crystal  space group  system  theory  lowest optical phonon at the zone centre (negative if imaginary) [cm⁻¹]
orthorhombic MgCd3S3Te  Pmn2_1  in the MgHg3S3Te lattice  hybrid DFT (HSE06)  39.02